Simulation summary

Formula  Symmetry  Case  Method  N↑ − N↓ in the atom's Voronoi cell [electrons]
4H-SiC  P63mc  Cu on Si's site, 4H polytype, charge 0, spin 3/2, on the hexagonal site of Si, about C3v symmetry, nucleus: Cu with 4 C at 2.01 to 2.02 Å, part of the defect and with the most spin  r2SCAN on HSE06 geometries  0.698